First-principles data

When trigonal Mo2TiN3 [P-3m1] ([0001]–[11-20] shear strain: +4.5%) is calculated with PBE, the mean distance to the nearest neighbour is 2.115 Å, the shortest distance from Mo to its first shell of neighbours is 2.137 Å and the longest distance from Mo to its first shell of neighbours is 2.229 Å.